[HSE06-D3(BJ)//r2SCAN+rVV10] low-cristobalite SiO2(101) carrying 4.9 single (Q³) SiOH groups per 100 Å², reaction O-H* + Ti(OEt)4 → O-Ti(OEt)3* + EtOH (first ligand exchange), A_cell = 1.63 nm² (remark: r2SCAN+rVV10 missed its lab check on barriers): barrier height ΔE‡ referenced to the adsorbed reactant state = 0.40 eV, transition-state energy relative to the separated reactants = -1.15 eV, reverse barrier from the adsorbed products = 0.51 eV, overall activation energy (maximum energy increase from any state to any later state, including desorption) = 0.64 eV